Computed values

amorphous Si₃N₄ with 4.3 NH₂ and 4.3 NH per 100 Å² of surface, reaction N-H* + ZrCp(NMe2)3 → N-Zr(C5H5)(NMe2)2* + HNMe2 (ZrCp(NMe2)3 = (cyclopentadienyl)tris(dimethylamido)zirconium), 1.16 nm² cell by HSE06-D3(BJ)//r2SCAN+rVV10 (remark: r2SCAN+rVV10 missed its lab check on barriers; its edge-sharing tetrahedra may be unusually reactive; one patch of a glass that a learned potential made; the slab has a lower form) -> activation energy Ea referenced to the adsorbed state 0.53 eV, energy of the transition state with respect to the separated reactants -0.69 eV
metal–ferroelectric–metal stack (P4mm BaTiO₃ (001) film, NiAl (001) electrodes with Ni termination, short-circuited), 16 cation planes thick, ending in TiO2 below and BaO above, CsCl-type NiAl strained to fit the film, abrupt single-domain model, polarized toward the top interface by PBEsol on r2SCAN+rVV10 geometries (remark: the same calculation in HSE06 missed its lab check; a band edge is near the Fermi level in r2SCAN+rVV10, so carriers may spill into the film) -> n-type SBH (polarization away from the interface) 0.18 eV, electron barrier Φe at the interface with positive bound polarization charge 0.17 eV, hole SBH at the interface on the tail side of the polarization vector 1.64 eV, p-type SBH (polarization into the interface) 1.66 eV
CFCOH on Rh(211) by r2SCAN+rVV10//rev-vdW-DF2 (remark: the same calculation in rev-vdW-DF2 missed its lab check on binding energies; the slab's lower magnetic state isn't used) -> free energy of adsorption with harmonic vibrational contributions at 200 °C and 10 Pa -3.79 eV, free energy of adsorption with harmonic vibrational contributions at 300 °C and 10 Pa -3.49 eV, free energy of adsorption with harmonic vibrational contributions at 400 °C and 10 Pa -3.20 eV
NF3 adsorbed on bare C54-TiSi2(001), coverage 0.64 per nm², reacted: split into N (on Si and Ti), F (on Si) and 2 × F (on Ti), 3 F-N bonds opened by optB88-vdW (remark: not checked against measurements; the thin slab distorts; the surface is metastable, as it has a lower form; other products may be lower) -> reactive adsorption energy from the gas (negative if exothermic) -13.23 eV
reaction of adsorbed MoO₂Cl₂ with adsorbed H to form adsorbed MoO₂Cl and adsorbed HCl on the Si-terminated (110) facet of Mo₃Si by harmonic transition-state theory on optB88-vdW//rev-vdW-DF2 (remark: the same calculation in rev-vdW-DF2 missed its lab check on barriers) -> log10(kf/s⁻¹) at 200 °C, per site at unit coverages 2.0, log10(kf/s⁻¹) at 300 °C, per site at unit coverages 4.1, log10(kf/s⁻¹) at 400 °C, per site at unit coverages 5.6, common logarithm of the rate constant of the back reaction in s⁻¹ per site, at 300 °C and unit coverages 8.4
amorphous Al₂O₃ with 7.2 OH/nm², bis(cyclopentadienyl)dihydridomolybdenum adsorbed on a full inhibitor layer of aniline (bound by aniline + OH* → C6H6N* + H2O; 4.5 per nm²), 1.11 nm² cell, gas at 10 Pa by transition-state theory on r2SCAN+rVV10 (remark: not checked against measurements; one patch of a glass that a learned potential made; the slab has a lower form; with estimated vibrations) -> lg θeq for molecular adsorption at 250 °C, with no reactions considered -9.1
bare Co(0001) surface, O atom (in CO; bonded to C) of reacted W(CO)6 (split into C5O5W (on Co) and CO (on Co)), coverage 1.19 per nm² by r2SCAN ΔSCF on r2SCAN+rVV10 geometries (remark: its lab check passed, but had no case like this; other products may be lower) -> BE(O 1s) relative to the Fermi edge with single-line experimental calibration 531.92 eV
clean TiN (100) facet, reaction HfCp2Cl2 → Hf(C5H5)2Cl* + Cl* (HfCp2Cl2 = dichlorobis(cyclopentadienyl)hafnium), 1.16 nm² cell, gas at 10 Pa by transition-state theory on r2SCAN+rVV10 (remark: this method missed its lab check on sticking probabilities) -> log10 of the pre-exponential factor for the reaction from the adsorbed state in s⁻¹ at 250 °C 12.3, log10[k(250 °C)/s⁻¹] for the adsorbed precursor state reacting 7.8
MgF2(110), reaction Mg(CO)* + 2 F* → Mg vacancy + MgF2(CO)(g) at a top Mg atom (originally bonded to 5 F), 1.58 nm² cell by RPBE//r2SCAN+rVV10 (remark: not checked against measurements) -> etch product desorption energy 4.24 eV
HfO₂ (hafnium dioxide) (space group P2₁/c), baddeleyite structure, axes a < b < c, β = 100°, in tension along [10-1], other stresses relaxed by r²SCAN -> transverse strain ε⊥ orthogonal to [010] and the load under an applied tensile strain of 10.4% -3.0 %, transverse strain ε⊥ orthogonal to [010] and the load under an applied tensile strain of 11.2% -3.2 %, transverse strain ε⊥ orthogonal to [010] and the load under an applied tensile strain of 12.5% -3.4 %
Ti(0001) + 0.8 F nm⁻² (terrace), etch step *Ti + *F → TiF(g) (the Ti is an adatom, and takes F from the terrace), 1.19 nm² cell by transition-state theory on RPBE//r2SCAN+rVV10 (remark: not checked against measurements; a higher saddle may lie on the way; its electronic state is in doubt; r2SCAN+rVV10's magnetism here may be an artefact; the products lie above the transition state) -> log10 of the rate constant for crossing the barrier (in s⁻¹) at 25 °C 5.5, log10 of the rate constant for crossing the barrier (in s⁻¹) at 250 °C 8.6, log10 of the rate constant for crossing the barrier (in s⁻¹) at 600 °C 10.2
Sr-substituted m-phase Hf₀.₅Zr₀.₅O₂ (P21/c) with a Sr cation fraction of 3.12% and a compensating O-vacancy fraction of 1.56%, clamped to the polar phase's (001) plane at -1% biaxial strain, in its own lowest orientation, one quasi-random Zr16Hf15SrO63 cell by r2SCAN+rVV10 -> volumetric mass density 7.929 g/cm^3, effective phonon frequency of the polar modes 352 1/cm
reaction V(NH₂)₄(g) + e⁻ → V(NH₂)₃⁺(g) + NH₂⁻(g) + e⁻ by r2SCAN-D4//ωB97X-D3(BJ) (remark: not checked against measurements) -> 0 K thermochemical threshold energy 9.49 eV
Zr-doped Pca21 HfO₂, 25% of cation sites, with (010)-layered dopants occupying adjacent cation planes in sequence, stress-free, Hf24Zr8O64 cell, uniform polarization reversal with oxygen crossing the cation planes, through Pbcm by r2SCAN+rVV10 (remark: this method missed its lab check; real films switch at far lower fields) -> intrinsic switching field from the maximum slope of the energy path, forward 16.5 MV/cm, Ec (intrinsic, max. path slope, backward) 16.5 MV/cm
5-layer stack of MoS2 in AbA BcB CbC BaB AcA stacking, sites lettered from the bottom, anions in capitals by r2SCAN+rVV10 (remark: not checked against measurements) -> energy of the valence band top at the Gamma point measured from the vacuum level above -5.603 eV, fraction of the VBM state localized on layer 1 from the bottom 2 %, fraction of the VBM state localized on layer 2 from the bottom 11 %, fraction of the VBM state localized on layer 3 from the bottom 30 %, fraction of the VBM state localized on layer 4 from the bottom 42 %, fraction of the VBM state localized on layer 5 from the bottom 15 %
decomposition of chemisorbed or physisorbed SiHI₃ to surface-bound SiHI₂ and I on Ni/Si-terminated NiSi(111) by optB88-vdW//rev-vdW-DF2 (remark: the same calculation in rev-vdW-DF2 missed its lab check; the saddle is mainly another motion than the bond's breaking; further bonds break past the saddle) -> ETS − EIS, with the adsorbed reactant as initial state 0.12 eV, apparent activation energy relative to the gas-phase reactant -0.74 eV
pristine Mo(110), reaction C6H13* → C6H12 + H* at a full inhibitor layer of hexanethiol (bound by HexSH → C6H13* + S* + ½ H2; 2.6 per nm²), 1.54 nm² cell by r2SCAN+rVV10 -> transition-state Bader charge of the reacting H atom -0.24 e
CH₂CFCF₂⁻ + F fragmentation pathway of electron attachment to an isolated CF₃CF=CH₂ molecule, parent molecule: 2,3,3,3-tetrafluoropropene by ωB97M-V//ωB97X-D3(BJ) (remark: not checked against measurements) -> 0 K thermochemical threshold energy 3.82 eV
HfF4(100) with one added HfF4 unit, added Hf atom (originally bonded to 6 F) carrying 3 hfac (the surface has 3 F fewer), 1.52 nm² cell by r2SCAN+rVV10 (remark: a state may be metastable; crowded by its periodic images) -> Bader charge q of the hafnium atom 2.90 e, total ligand charge by Bader partitioning -2.03 e, outward displacement of the Hf atom 0.17 Å, shortest Hf–surface bond length 2.06 Å, remaining surface coordination of the Hf atom, ligands excluded 4
inverse perovskite Sc₃AlC, r2SCAN structure by PBEsol + Boltzmann transport with a constant mean free path (remark: the same calculation in r2SCAN missed its lab check; its Fermi surface is small, so slight doping could change this greatly) -> 1/(e·abs(mean RH)) at 295 K 0.0677 ×10²² cm⁻³, μH/λ at 295 K (mean free path λ in nm) 5.00 cm² V⁻¹ s⁻¹
Y–O bond cleavage in Y(OH)₂(H₂O)-OY(OH)₂(H₂O) (a cluster model of Y₂O₃) by H₃PO₄ in aqueous solution, 3 further explicit waters, etchant at 1 mol/L, a path on which the metal first binds the new group by ωB97M-V/SMD//B3LYP-D4 (remark: this method missed its lab check; includes the metal's uptake of water; the metal may hold too few waters; forms with a further bridge, which can be much lower, were left out) -> electronic energy of TS4 (H transfer) relative to the separated reactants -228.7 kJ mol⁻¹, electronic energy of the fourth intermediate relative to the separated reactants (with the bond whole and a new group other than water on the metal) -269.0 kJ/mol, electronic energy of the fifth saddle point (breaking of the yttrium–oxygen bond) measured from the separated-reactant limit -215.7 kJ mol⁻¹, Eel(product complex) − Eel(separated reactants) -219.3 kJ mol⁻¹
atomic F adsorbed on Cu(100), with half a layer of Cl in fourfold hollows (c(2×2)), coverage 0.99 per nm² by r2SCAN+rVV10 (remark: not checked against measurements) -> E_ads (negative for stable adsorption) -3.18 eV, adsorption energy per half F₂ molecule consumed, free F₂ as reference -2.32 eV
single Sn atom on unsupported monolayer hexagonal BN with a six-atom ring hole passivated by 6 H, one per rim atom by rev-vdW-DF2 on r2SCAN+rVV10 geometries (remark: not checked against measurements; assumes that the spin changes freely) -> permeation barrier across the sheet, referenced to the landing site 0.92 eV
vitreous Al₂SiO₅, reaction Si-O + H2O → Si-OH + H-O of one molecule with one Si-O bond, at one 1.6 Å bond picked as typical, with the attacked Si bonded to 4 O, and the leaving O to 2 Si at an angle of 137° to the bond by rev-vdW-DF2 on r2SCAN+rVV10 geometries (remark: not checked against measurements; a learned potential made the glass; other bonds change too; the search is unsure in glasses with a metal) -> encounter complex energy relative to the infinitely separated molecule and glass -0.47 eV